Calculated properties

a bilayer of GaSe-type GaInSe2 (Se-In-Ga-Se from the bottom) on SnSe2 with its upper layer shifted 5/6 of the cell's long diagonal from AbC CaaC stacking (sites lettered from the bottom, anions in capitals, strained to a common lattice, AbC AbbA is at 1/3) was studied in r²SCAN+rVV10 (remark: not checked against measurements), where its energy relative to AbC AbbA stacking equals 48.36 meV per unit cell, its van der Waals gap (distance between facing atomic planes) equals 3.574 Å and its ΔV (top vacuum − bottom vacuum) equals 286.6 mV.
a parallel bilayer of GaSe-type AlSe on PtSe2 in AbC CaaC stacking (sites labeled bottom to top, uppercase for anions and lowercase for cations, strained to the same lattice parameter) was studied in DFT-LDA (remark: not checked against measurements), where its energy relative to AbC AbbA stacking equals 65.86 meV per unit cell, its van der Waals gap (distance between facing atomic planes) equals 3.735 Å and its ΔV (top vacuum − bottom vacuum) equals 112.4 mV.
a bilayer of GaSe-type GaInS2 (S-In-Ga-S from the bottom) on ZrS2 in AbC CaaC stacking (sites labeled bottom to top, uppercase for anions and lowercase for cations, strained to the same lattice parameter) was studied in HSE06-D3(BJ) on r²SCAN+rVV10 geometries (remark: not checked against measurements; sensitive to the layer spacing, which this method didn't relax), where its energy relative to AbC AbbA stacking equals 109.33 meV per unit cell.
a bilayer of GaSe-type GaInSe2 (Se-Ga-In-Se from the bottom) on ZrSe2 in AbC CaaC stacking (sites labeled bottom to top, uppercase for anions and lowercase for cations, strained to the same lattice parameter) was studied in rev-vdW-DF2 (remark: not checked against measurements; sensitive to the choice of valence shells), where its energy relative to AbC AbbA stacking equals 86.87 meV per unit cell and its van der Waals gap (distance between facing atomic planes) equals 3.699 Å.